Relaxed structures from a DFT study of In on Ga's site at the P core of the Lomer edge dislocation in GaP (F-43m)

They can include metastable forms and reference structures, such as a clean host or a free molecule. Learned potentials proposed many of the starting structures, and made any amorphous part.

The defect in the dipole's cell (Ga279InP280, charge +2), relaxed in r2SCAN:
560
Lattice="19.1433 -19.3605 -1.9294 19.1434 19.3605 1.9258 0 0 15.4207" pbc="T T T"
Ga 19.169 -17.298 -0.002
P 17.371 -15.857 -0.001
P 21.184 -15.918 -0.005
Ga 19.661 -11.769 -0.005
Ga 23.497 -11.811 -0.005
Ga 15.913 -11.667 -0.005
Ga 12.148 -11.503 -0.003
P 25.493 -10.465 -0.003
P 21.598 -10.391 -0.005
P 14.079 -10.255 -0.005
P 17.821 -10.331 -0.006
P 10.207 -10.249 -0.001
Ga 8.28 -6.417 0.002
Ga 12.125 -6.415 -0.004
Ga 15.881 -6.303 -0.007
Ga 19.603 -6.225 -0.004
Ga 23.456 -6.213 -0.003
Ga 27.372 -6.151 0.014
Ga 31.33 -6.152 0.014
P 10.205 -5.171 -0.001
P 6.454 -5.02 0.004
P 13.955 -5.018 -0.006
P 17.666 -4.839 -0.004
P 21.473 -4.828 -0.003
P 25.357 -4.773 -0.003
P 33.345 -4.774 -0.003
Ga 8.982 -1.202 0.001
Ga 11.415 -1.204 -0.002
Ga 5.311 -0.79 0
Ga 15.096 -0.791 -0.002
Ga 1.464 -0.712 0
Ga 18.948 -0.713 0
Ga 22.824 -0.668 0.001
Ga 35.877 -0.666 -0.001
Ga 26.739 -0.541 0.019
Ga 31.964 -0.54 0.018
P 29.351 -4.728 0.086
P 18.781 -18.644 1.924
Ga 21.397 -14.552 1.923
Ga 17.587 -14.501 1.926
P 23.408 -13.209 1.922
P 19.545 -13.134 1.923
P 15.837 -12.989 1.924
Ga 10.206 -8.961 1.926
Ga 14.076 -8.965 1.922
Ga 17.831 -8.993 1.922
Ga 21.606 -9.002 1.923
Ga 25.483 -9.04 1.93
P 8.269 -7.703 1.929
P 12.144 -7.702 1.924
P 15.949 -7.617 1.921
P 19.696 -7.591 1.923
P 23.534 -7.617 1.924
P 27.41 -7.585 1.936
Ga 10.195 -3.898 1.926
Ga 6.554 -3.712 1.933
Ga 13.847 -3.709 1.921
Ga 17.477 -3.485 1.924
Ga 21.293 -3.454 1.925
Ga 25.227 -3.374 1.924
Ga 33.476 -3.374 1.924
P 8.449 -2.441 1.926
P 11.95 -2.443 1.927
P 4.902 -2.127 1.927
P 15.506 -2.127 1.926
P 19.291 -2.063 1.926
P 23.147 -2.031 1.926
P 35.553 -2.031 1.924
P 27.149 -1.924 1.922
P 31.553 -1.924 1.921
Ga 7.861 1.826 1.926
Ga 12.543 1.822 1.929
Ga 3.884 2.014 1.926
Ga 16.524 2.011 1.929
Ga 20.387 2.06 1.929
Ga 24.165 2.132 1.936
Ga 34.537 2.134 1.931
Ga 27.702 2.581 1.926
Ga 31 2.582 1.925
P 10.205 2.975 1.927
P 5.992 3.322 1.924
P 14.416 3.317 1.931
P 18.371 3.439 1.93
P 22.186 3.501 1.931
P 25.757 3.777 1.928
P 32.944 3.778 1.924
P 29.35 4.129 1.926
Ga 8.269 7.41 1.926
Ga 12.143 7.41 1.928
Ga 16.057 7.546 1.929
Ga 19.894 7.588 1.93
Ga 23.644 7.691 1.929
Ga 27.41 7.857 1.926
P 10.207 8.874 1.927
P 14.063 8.895 1.928
P 17.958 8.966 1.93
P 21.734 9.026 1.93
P 25.479 9.104 1.928
Ga 16.101 13.147 1.928
Ga 19.952 13.135 1.929
Ga 23.67 13.054 1.931
P 18.083 14.532 1.926
P 21.888 14.52 1.927
Ga 29.352 -3.237 1.95
P 21.181 -15.919 3.849
Ga 19.661 -11.768 3.85
P 21.598 -10.391 3.85
P 17.821 -10.331 3.849
Ga 15.882 -6.303 3.848
P 13.955 -5.017 3.85
Ga 19.166 -17.299 3.851
P 17.364 -15.862 3.851
Ga 23.495 -11.814 3.852
Ga 15.912 -11.667 3.85
Ga 12.148 -11.501 3.852
P 25.491 -10.47 3.855
P 14.079 -10.254 3.851
P 10.207 -10.247 3.854
Ga 8.28 -6.416 3.857
Ga 12.125 -6.415 3.851
Ga 19.605 -6.224 3.851
Ga 23.457 -6.213 3.851
Ga 27.379 -6.134 3.855
Ga 31.323 -6.134 3.855
P 10.205 -5.171 3.854
P 6.453 -5.02 3.859
P 17.668 -4.839 3.852
P 21.476 -4.828 3.852
P 25.358 -4.773 3.852
P 33.343 -4.773 3.852
P 29.351 -4.663 3.869
Ga 8.982 -1.202 3.855
Ga 11.415 -1.204 3.853
Ga 5.308 -0.79 3.855
Ga 15.099 -0.792 3.853
Ga 1.458 -0.713 3.854
Ga 18.954 -0.714 3.854
Ga 22.837 -0.669 3.854
Ga 35.865 -0.668 3.851
Ga 26.785 -0.575 3.852
Ga 31.918 -0.574 3.851
P 7.417 0.503 3.852
P 12.991 0.497 3.857
P 3.51 0.668 3.853
P 16.901 0.665 3.856
P 20.775 0.715 3.855
P 24.657 0.791 3.855
P 34.044 0.792 3.851
P 28.23 1.298 3.852
P 30.471 1.298 3.851
Ga 10.205 4.447 3.855
Ga 6.155 4.709 3.852
Ga 14.254 4.705 3.857
Ga 18.156 4.805 3.857
Ga 21.97 4.857 3.859
Ga 25.659 5.097 3.855
Ga 33.043 5.098 3.851
Ga 29.351 5.372 3.854
P 8.248 5.961 3.854
P 12.163 5.961 3.855
P 16.146 6.147 3.858
P 20.011 6.222 3.859
P 23.721 6.37 3.856
P 27.418 6.579 3.854
P 31.284 6.579 3.852
Ga 10.207 10.316 3.857
Ga 14.074 10.32 3.861
Ga 17.95 10.356 3.857
Ga 21.724 10.364 3.858
Ga 25.479 10.394 3.856
P 16.022 11.742 3.856
P 23.606 11.74 3.858
P 12.147 11.775 3.866
P 19.859 11.767 3.857
Ga 18.263 15.907 3.854
Ga 22.075 15.876 3.855
P 20.264 17.298 3.853
P 18.781 -18.644 5.779
Ga 21.396 -14.554 5.777
Ga 17.587 -14.501 5.775
P 23.406 -13.212 5.777
P 19.544 -13.135 5.776
P 15.836 -12.989 5.778
Ga 10.206 -8.96 5.782
Ga 14.076 -8.965 5.778
Ga 17.831 -8.993 5.777
Ga 21.606 -9.002 5.778
Ga 25.486 -9.033 5.779
P 8.269 -7.703 5.784
P 12.144 -7.702 5.779
P 15.949 -7.617 5.777
P 19.697 -7.591 5.778
P 23.535 -7.616 5.779
P 27.417 -7.573 5.78
Ga 10.195 -3.898 5.782
Ga 6.554 -3.712 5.788
Ga 13.848 -3.709 5.776
Ga 17.479 -3.484 5.779
Ga 21.296 -3.454 5.78
Ga 25.23 -3.375 5.78
Ga 33.473 -3.375 5.78
Ga 29.352 -3.226 5.78
P 8.449 -2.441 5.781
P 11.95 -2.443 5.782
P 4.901 -2.127 5.782
P 15.507 -2.127 5.781
P 19.293 -2.063 5.781
P 23.15 -2.031 5.781
P 35.55 -2.031 5.779
P 27.154 -1.926 5.78
P 31.548 -1.926 5.779
Ga 7.86 1.825 5.78
Ga 12.543 1.821 5.783
Ga 3.882 2.013 5.78
Ga 16.526 2.01 5.783
Ga 20.39 2.059 5.782
Ga 24.176 2.121 5.782
Ga 34.526 2.123 5.778
Ga 27.701 2.577 5.78
Ga 31.001 2.578 5.78
P 10.205 2.974 5.782
P 5.991 3.321 5.779
P 14.418 3.316 5.785
P 18.374 3.437 5.784
P 22.193 3.496 5.783
P 25.758 3.776 5.781
P 32.943 3.777 5.778
P 29.35 4.125 5.78
Ga 8.269 7.408 5.782
Ga 12.143 7.407 5.784
Ga 16.059 7.543 5.786
Ga 19.894 7.589 5.785
Ga 23.644 7.692 5.784
Ga 27.41 7.859 5.781
P 10.206 8.871 5.784
P 14.065 8.89 5.787
P 17.957 8.966 5.785
P 21.734 9.026 5.785
P 25.478 9.105 5.784
Ga 16.1 13.147 5.783
Ga 19.95 13.135 5.784
Ga 23.67 13.054 5.786
P 18.08 14.532 5.782
P 21.887 14.52 5.783
Ga 19.169 -17.298 7.705
P 17.371 -15.857 7.703
P 21.183 -15.919 7.705
Ga 19.66 -11.769 7.704
Ga 23.495 -11.814 7.703
Ga 15.912 -11.668 7.705
Ga 12.148 -11.503 7.707
P 25.49 -10.47 7.703
P 21.597 -10.391 7.704
P 14.079 -10.256 7.705
P 17.821 -10.331 7.704
P 10.207 -10.249 7.709
Ga 8.28 -6.416 7.712
Ga 12.125 -6.415 7.706
Ga 15.882 -6.303 7.703
Ga 19.605 -6.224 7.706
Ga 23.457 -6.213 7.707
Ga 27.379 -6.134 7.705
Ga 31.323 -6.134 7.705
P 10.204 -5.17 7.709
P 6.453 -5.02 7.714
P 13.955 -5.017 7.705
P 17.668 -4.839 7.707
P 21.476 -4.828 7.707
P 25.358 -4.773 7.708
P 33.343 -4.773 7.708
P 29.351 -4.663 7.691
Ga 8.982 -1.202 7.71
Ga 11.415 -1.204 7.708
Ga 5.308 -0.79 7.71
Ga 15.099 -0.792 7.708
Ga 1.458 -0.713 7.709
Ga 18.954 -0.714 7.709
Ga 22.837 -0.669 7.708
Ga 35.865 -0.668 7.706
Ga 26.785 -0.575 7.708
Ga 31.919 -0.574 7.707
P 7.417 0.503 7.707
P 12.991 0.497 7.712
P 3.509 0.668 7.708
P 16.901 0.665 7.711
P 20.775 0.715 7.71
P 24.657 0.791 7.709
P 34.044 0.792 7.705
P 28.23 1.298 7.708
P 30.471 1.298 7.708
Ga 10.205 4.445 7.709
Ga 6.154 4.708 7.707
Ga 14.254 4.704 7.712
Ga 18.158 4.803 7.711
Ga 21.97 4.857 7.708
Ga 25.659 5.097 7.708
Ga 33.042 5.098 7.705
Ga 29.351 5.372 7.705
P 8.248 5.959 7.708
P 12.164 5.958 7.71
P 16.148 6.144 7.712
P 20.011 6.222 7.712
P 23.721 6.37 7.71
P 27.418 6.579 7.708
P 31.284 6.579 7.705
Ga 10.207 10.319 7.709
Ga 14.07 10.326 7.71
Ga 17.949 10.356 7.712
Ga 21.723 10.365 7.713
Ga 25.479 10.394 7.712
P 16.022 11.743 7.711
P 23.606 11.74 7.713
P 12.14 11.787 7.71
P 19.858 11.767 7.711
Ga 18.261 15.907 7.709
Ga 22.074 15.876 7.71
P 20.262 17.298 7.708
P 18.789 -18.641 9.634
Ga 21.398 -14.552 9.633
Ga 17.587 -14.501 9.632
P 23.408 -13.209 9.632
P 19.545 -13.135 9.632
P 15.837 -12.989 9.633
Ga 10.206 -8.961 9.637
Ga 14.076 -8.965 9.633
Ga 17.831 -8.993 9.631
Ga 21.606 -9.002 9.632
Ga 25.483 -9.04 9.628
P 8.27 -7.703 9.639
P 12.144 -7.702 9.634
P 15.948 -7.618 9.631
P 19.696 -7.591 9.633
P 23.534 -7.617 9.633
P 27.41 -7.585 9.624
Ga 10.195 -3.898 9.637
Ga 6.554 -3.712 9.643
Ga 13.847 -3.709 9.631
Ga 17.477 -3.485 9.634
Ga 21.293 -3.454 9.635
Ga 25.226 -3.374 9.636
Ga 33.476 -3.374 9.636
Ga 29.352 -3.237 9.61
P 8.449 -2.441 9.636
P 11.95 -2.443 9.637
P 4.902 -2.126 9.638
P 15.506 -2.127 9.637
P 19.291 -2.062 9.637
P 23.147 -2.031 9.636
P 35.553 -2.031 9.634
P 27.149 -1.924 9.638
P 31.553 -1.924 9.637
Ga 7.861 1.825 9.636
Ga 12.543 1.821 9.638
Ga 3.884 2.014 9.635
Ga 16.524 2.01 9.638
Ga 20.387 2.06 9.636
Ga 24.165 2.132 9.628
Ga 34.537 2.133 9.624
Ga 27.702 2.581 9.634
Ga 31 2.581 9.634
P 10.205 2.974 9.637
P 5.992 3.322 9.634
P 14.417 3.316 9.641
P 18.372 3.438 9.64
P 22.186 3.501 9.636
P 25.757 3.777 9.635
P 32.944 3.778 9.632
P 29.35 4.129 9.633
Ga 8.269 7.407 9.635
Ga 12.143 7.407 9.637
Ga 16.059 7.543 9.638
Ga 19.894 7.588 9.639
Ga 23.644 7.691 9.638
Ga 27.411 7.857 9.636
P 10.206 8.871 9.635
P 14.065 8.889 9.635
P 17.958 8.965 9.64
P 21.735 9.026 9.64
P 25.479 9.104 9.638
Ga 16.1 13.147 9.638
Ga 19.95 13.135 9.639
Ga 23.67 13.054 9.641
P 18.08 14.532 9.637
P 21.887 14.52 9.638
Ga 27.372 -6.152 11.546
Ga 31.33 -6.152 11.546
P 29.351 -4.728 11.474
Ga 26.739 -0.541 11.542
Ga 31.964 -0.54 11.541
Ga 19.17 -17.298 11.562
P 17.37 -15.858 11.561
P 21.184 -15.918 11.56
Ga 19.661 -11.769 11.56
Ga 23.497 -11.811 11.561
Ga 15.913 -11.667 11.561
Ga 12.148 -11.503 11.563
P 25.493 -10.465 11.561
P 21.598 -10.391 11.56
P 14.079 -10.256 11.561
P 17.821 -10.331 11.56
P 10.207 -10.249 11.564
Ga 8.281 -6.417 11.567
Ga 12.125 -6.415 11.561
Ga 15.881 -6.303 11.558
Ga 19.603 -6.225 11.561
Ga 23.456 -6.213 11.561
P 10.205 -5.171 11.564
P 6.454 -5.02 11.569
P 13.955 -5.018 11.56
P 17.666 -4.839 11.562
P 21.473 -4.828 11.563
P 25.356 -4.773 11.563
P 33.345 -4.774 11.563
Ga 8.982 -1.202 11.566
Ga 11.415 -1.204 11.563
Ga 5.311 -0.79 11.566
Ga 15.096 -0.791 11.563
Ga 1.464 -0.712 11.564
Ga 18.948 -0.713 11.563
Ga 22.825 -0.668 11.561
Ga 35.877 -0.667 11.558
P 7.419 0.504 11.562
P 12.989 0.498 11.568
P 3.513 0.669 11.563
P 16.898 0.666 11.566
P 20.768 0.718 11.565
P 24.633 0.807 11.555
P 34.069 0.809 11.551
P 28.229 1.3 11.561
P 30.473 1.3 11.56
Ga 10.205 4.447 11.565
Ga 6.155 4.709 11.562
Ga 14.253 4.705 11.567
Ga 18.156 4.805 11.567
Ga 21.97 4.857 11.565
Ga 25.658 5.096 11.564
Ga 33.043 5.097 11.56
Ga 29.351 5.371 11.562
P 8.248 5.961 11.564
P 12.163 5.961 11.566
P 16.146 6.147 11.568
P 20.011 6.222 11.568
P 23.721 6.37 11.566
P 27.418 6.578 11.564
P 31.284 6.578 11.561
Ga 10.207 10.315 11.562
Ga 14.074 10.32 11.56
Ga 17.95 10.356 11.567
Ga 21.724 10.364 11.568
Ga 25.479 10.393 11.566
P 16.023 11.741 11.565
P 23.606 11.74 11.568
P 12.147 11.775 11.554
P 19.859 11.767 11.566
Ga 18.263 15.907 11.565
Ga 22.075 15.876 11.566
P 20.264 17.298 11.563
P 18.789 -18.641 13.49
Ga 21.398 -14.552 13.488
Ga 17.587 -14.501 13.489
P 23.409 -13.208 13.488
P 19.545 -13.135 13.488
P 15.837 -12.989 13.489
Ga 10.206 -8.961 13.492
Ga 14.076 -8.965 13.488
Ga 17.831 -8.993 13.487
Ga 21.606 -9.002 13.488
Ga 25.488 -9.031 13.489
P 8.269 -7.703 13.494
P 12.144 -7.702 13.489
P 15.949 -7.617 13.487
P 19.696 -7.591 13.488
P 23.535 -7.616 13.489
P 27.418 -7.571 13.49
Ga 10.195 -3.898 13.492
Ga 6.556 -3.713 13.498
Ga 13.845 -3.709 13.486
Ga 17.471 -3.485 13.489
Ga 21.277 -3.454 13.49
Ga 25.186 -3.373 13.49
Ga 33.517 -3.374 13.49
In 29.354 -3.153 13.49
P 8.45 -2.441 13.492
P 11.949 -2.443 13.493
P 4.906 -2.126 13.493
P 15.502 -2.126 13.492
P 19.281 -2.061 13.492
P 23.122 -2.028 13.491
P 35.578 -2.027 13.489
P 27.029 -1.851 13.491
P 31.674 -1.851 13.49
Ga 7.861 1.826 13.491
Ga 12.542 1.822 13.494
Ga 3.885 2.014 13.491
Ga 16.524 2.011 13.494
Ga 20.386 2.061 13.493
Ga 24.167 2.131 13.492
Ga 34.535 2.133 13.488
Ga 27.702 2.578 13.49
Ga 31 2.578 13.49
P 10.205 2.975 13.493
P 5.992 3.323 13.489
P 14.416 3.317 13.496
P 18.371 3.439 13.495
P 22.187 3.5 13.494
P 25.758 3.776 13.492
P 32.943 3.777 13.489
P 29.351 4.127 13.49
Ga 8.27 7.41 13.491
Ga 12.143 7.41 13.493
Ga 16.057 7.546 13.495
Ga 19.894 7.588 13.495
Ga 23.644 7.691 13.494
Ga 27.41 7.857 13.491
P 10.207 8.874 13.492
P 14.063 8.894 13.493
P 17.958 8.965 13.495
P 21.734 9.026 13.495
P 25.479 9.104 13.494
Ga 16.101 13.147 13.492
Ga 19.952 13.134 13.493
Ga 23.671 13.053 13.496
P 18.083 14.532 13.492
P 21.888 14.52 13.493
P 7.419 0.504 15.418
P 12.989 0.498 15.423
P 3.513 0.669 15.419
P 16.898 0.666 15.422
P 20.768 0.718 15.421
P 24.633 0.807 15.429
P 34.069 0.809 15.425
P 28.229 1.3 15.42
P 30.473 1.3 15.42
Ga 10.205 4.448 15.42
Ga 6.155 4.71 15.418
Ga 14.253 4.705 15.423
Ga 18.156 4.805 15.423
Ga 21.97 4.857 15.423
Ga 25.659 5.096 15.42
Ga 33.043 5.097 15.417
Ga 29.351 5.371 15.418
P 8.248 5.962 15.419
P 12.163 5.961 15.421
P 16.145 6.147 15.423
P 20.011 6.222 15.423
P 23.721 6.37 15.421
P 27.418 6.578 15.419
P 31.284 6.578 15.416
Ga 10.207 10.321 15.42
Ga 14.069 10.328 15.421
Ga 17.949 10.356 15.422
Ga 21.723 10.364 15.423
Ga 25.479 10.394 15.422
P 16.022 11.743 15.421
P 23.606 11.74 15.423
P 12.14 11.79 15.42
P 19.859 11.767 15.422
Ga 18.279 15.907 15.42
Ga 22.081 15.875 15.421
P 20.273 17.3 15.418
